| Compound | Symmetry | Method | Result |
|---|---|---|---|
| tetragonal KHfIO6 | P4/nmm | hybrid DFT (HSE06) | calculated least direct gap 3.75 eV |
| tetragonal Cs2SCl4 | P4/mmm | DFT-PBE | calculated least direct gap 2.09 eV |
| rhombohedral CaThN2 | R-3m | HSE06+D3 | calculated least direct gap 2.15 eV; density 7.72 g/cm³ |
| HgSiO2 | Fd-3m | hybrid DFT (HSE06) | calculated least direct gap 2.22 eV |